First-principles data

crystal, space group, method, result
PrPtSn, Pnma, r2SCAN, minimum Pt–Sn interatomic distance 2.73 Å; minimum Pr–Pt interatomic distance 3.12 Å
orthorhombic GeIn3Y2, "Pmm2, no. 25", r2SCAN, optical absorption per unit volume of a small spherical particle in water between 400 and 700 nm 14 μm²/μm³; optical absorption per unit volume of a small spherical particle in water between 700 and 1350 nm 4.5 μm²/μm³
rhombohedral Ce3Rb4S8Tb, "R-3m, no. 166", r²SCAN+rVV10, DOS effective mass m_d* of the conduction band 1.1 m_e; conduction-band effective DOS at 300 K 2.7e+19 cm⁻³; gap to the next-higher conduction band in the same spin channel 0.02 eV; effective hole mass for density of states calculations 24 m_e; N_v at 300 K 3e+21 cm⁻³; VB1–VB2 splitting in the spin channel of the VBM 0.02 eV
orthorhombic Cu2NiO7Sr2Y, "Ima2, no. 46", r²SCAN+U, "b-axis hole mass m_h,b 0.40 m_e; hole effective mass along [001] 0.49 m_e"
orthorhombic Au3Eu, "Cmcm, no. 63", r2SCAN, number of electrons in occupied 5d states per Eu atom 1.7; occupied Eu 5d band center relative to the Fermi level -3.34 eV; number of electrons in occupied 4f states per Eu atom 6.8; occupied Eu 4f band center relative to the Fermi level -0.28 eV; number of electrons in occupied 5d states per Au atom 9.7; occupied Au 5d band center relative to the Fermi level -4.33 eV
Pt3Ga2Sb, Cmcm, r2SCAN, Im ε_inter at ħω = 3 eV 10; Im ε_inter at ħω = 5 eV 9.3
orthorhombic InNa5O4, "Pbca, no. 61", r²SCAN + SOC, VB spin splitting 0.00 meV; valence-band spin-splitting coefficient α 0.00 eV Å; spin splitting Δ_CB 0.00 meV; conduction band spin splitting parameter α_c 0.00 eV Å
triclinic IrNa4O5, "P-1, no. 2", r²SCAN shifted to the HSE06 gap, long-wavelength refractive index 2.20; clamped-ion dielectric permittivity ε(∞) 4.83; real part of the complex refractive index at 589 nm 2.59; birefringence Δn at long wavelengths 0.185; birefringence value (Δn) at λ = 589 nm 0.334; direct absorption onset at α = 1 μm⁻¹ 2.26 eV